Computed values

| formula | symmetry | case | method | remark | result |
|---|---|---|---|---|---|
| Ni<sub>3</sub>Hf<sub>7</sub>S<sub>14</sub> | P-3 | - | PBEsol | - | bulk modulus K 76 GPa |
| CaAl2Si2O8 | P-3c1 | - | r2SCAN | - | net magnetization 0.00 μB/atom |
| V<sub>3</sub>BeN | Cmcm | - | r2SCAN | - | rigidity modulus 139 GPa; E-modulus 348 GPa |
| FeTaN2 | P63/mmc | double counting: fixed, bands: pbesol, kelvin: 600 | PBEsol+DMFT at 600 K with a fixed double counting | - | relative change in resistivity for a tenfold reduction in the assumed scattering rate 19 %; thermoelectric power factor S²σ of the paramagnetic phase at 600 K from DMFT 0.3 μW/(cm K²); κ<sub>e</sub>(600 K) from paramagnetic DMFT 8.0 W/(m·K) |
| tricalcium tungstate (Ca<sub>3</sub>WO<sub>6</sub>) | Pc | - | r2SCAN+U | - | rigidity modulus 62 GPa; E-modulus 160 GPa |
| Ca<sub>3</sub>MgTe<sub>4</sub> | Pm-3m | - | r2SCAN+rVV10 | - | V/N 30.6 Å3/atom |
| Mg<sub>2</sub>TeSe | P6<sub>3</sub>/mmc | bands: hse06, direction: fastest, kelvin: 300, field: 100, length: 50 | ensemble Monte Carlo (on r2SCAN's valleys corrected by HSE06) | - | average electron velocity over the first 50 nm at 100 kV/cm 1.26 10⁷ cm/s; electron drift mobility in the field direction from Monte Carlo simulation 190 cm² V⁻¹ s⁻¹ |
| Hg<sub>3</sub>V<sub>2</sub>O<sub>6</sub> | P-1 | - | DD-r2SCANH with spin-orbit coupling | - | bandgap difference (lowest direct − fundamental, DD-r2SCANH) 0.36 eV |
| MgCu<sub>2</sub>Ga | P6<sub>3</sub>/mmc | - | r2SCAN, from the Fermi surface | - | mean plasma frequency 7.13 eV |
| ilmenite-type NiMnO<sub>3</sub> | - | - | r2SCAN+U, at 300 K with vibrations | - | mean atomic volume at T = 300 K including lattice vibrations from r2SCAN with a Hubbard U correction 9.58 Å3/atom |
| inverse trirutile V<sub>2</sub>WO<sub>6</sub> | - | - | r2SCAN+U+rVV10 | - | rigidity modulus 100 GPa; E-modulus 262 GPa |
| SiC<sub>9</sub> | Pnnm | - | r2SCAN+rVV10 | - | smallest principal plasma frequency ħω_p 1.31 eV; ratio of the two largest principal plasma energies (smaller/larger) 0.83; solar absorptance α<sub>s</sub> (flat surface) 62 %; visible light transmission (VLT) at 10 nm film thickness 42 %; plasmonic FOM (−Re ε/Im ε) at 1064 nm 0.00; optical reflectivity at a wavelength of 1064 nm 46 % |
| Ca<sub>2</sub>CuN<sub>2</sub> | I4/mmm | - | r2SCAN | the magnetic order is undecided | largest atom-resolved magnetic moment 0.27 μ_B; μ<sub>0M</sub> 0.15 T; absolute spin polarisation at the Fermi level 80 %; energy advantage of parallel spin alignment over the best alternative arrangement 1 meV per magnetic atom |
| Mg<sub>2</sub>BN<sub>2</sub>Cl | R-3m | temperature: 300 | Boltzmann equation in PET-MAD, on a structure that the potential relaxed and DFT didn't | - | average κ<sub>L</sub> at 300 K (MLIP, BTE) 10.88 W/(m·K); BTE-calculated κ<sub>latt</sub> in the direction of easiest heat flow at 300 K (ML interatomic potential) 12.73 W/(m·K); Boltzmann-transport lattice thermal conductivity κ<sub>l</sub> along the poorest-conducting direction at 300 K from a machine-learned force field 7.17 W/(m·K); κ<sub>L</sub> anisotropy (max/min) at 300 K from the phonon BTE with an ML potential 1.77; mean lattice contribution to the thermal conductivity at 300 K with all elements monoisotopic (Boltzmann equation, machine-learnt potential) 11.49 W/(m·K); average fractional linewidth Γ/ω at T = 300 K from the phonon BTE with an ML potential 1.35 % |
| lutetium monosulfide (LuS) | P-6m2 | (30-31) facet | r2SCAN | - | γ<sub>surf</sub> 1.15 J m⁻² |
| FeCo<sub>2</sub>B | Pnma | - | r2SCAN | - | rigidity modulus 112 GPa; E-modulus 290 GPa |
| AgBiO2 | R-3m | - | optB86b-vdW | - | calculated E<sub>g</sub> 0.91 eV |
| K<sub>2</sub>PdP<sub>2</sub> | Cmcm | start: r²SCAN | G0W0@r2SCAN | - | G0W0-corrected r2SCAN minimum direct band gap 1.72 eV; energy of the minimum direct gap above E<sub>g</sub> in r²SCAN-based G₀W₀ 0.06 eV |
| ErHSe | P-6m2 | - | TASK | 4f levels left out | calculated difference between the minimum direct gap and the fundamental gap with the TASK functional 0.29 eV |
| silver diphosphide (AgP<sub>2</sub>) | P2<sub>1</sub>/c | temperature: 600, bands: hse06, carriers: holes, doping: 19 | perturbation theory (r2SCAN) | - | ε<sub>∞</sub> used in AMSET 12.6 |
| Hf3Ti | P-6m2 | - | r2SCAN | - | rigidity modulus 58 GPa; E-modulus 149 GPa |
| delafossite AgTaN<sub>2</sub> | R-3m | - | HSE06 | without LO-TO splitting | highest phonon wavenumber at q = 0 (without LO–TO splitting) 758 1/cm |
| Ti<sub>3</sub>Po<sub>2</sub>O<sub>10</sub> | P1 | - | r2SCAN | without LO-TO splitting | highest phonon wavenumber at q = 0 (without LO–TO splitting) 716 1/cm |
| Lu6MoO12 | R-3 | temperature: 300 | Boltzmann equation in PET-MAD, on a structure that the potential relaxed and DFT didn't | - | off-diagonal fraction κ<sub>OD</sub>/κ<sub>L</sub> at 300 K (phonon Boltzmann transport, MLFF) 18.00 %; Γ<sub>4ph</sub>/Γ<sub>total</sub> of heat-carrying modes (300 K, BTE, ML potential) 14.0 %; phonon mean free path at which the normalized cumulative κ<sub>L</sub> reaches 0.5 (BTE with an MLFF, T = 300 K) 17.1 nm; κ<sub>L</sub> along a at 300 K (MLIP, BTE) 2.32 W/(m·K); lattice thermal conductivity along the b axis at 300 K from the Boltzmann transport equation with a machine-learning potential 2.32 W/(m·K); lattice thermal conductivity along the c axis at 300 K (BTE, MLIP) 3.94 W/(m·K) |